compound & symmetry & system & theory & closest separation of the Si atom pair [Å] \\
\hline
In₅SiGa₂Te₂Se₆ & No. 8 & pair in the middle configuration & r²SCAN+D3(BJ) & 4.141 \\